Q: What does DFT (PBEsol) give for RuSn4Te2 [P-3m1]?
A: The density is 7.43 g cm⁻³, the formation energy ΔE_cp relative to the most competing phases is 173 meV atom⁻¹ and the density of states at the Fermi energy is 0.91 per eV per atom.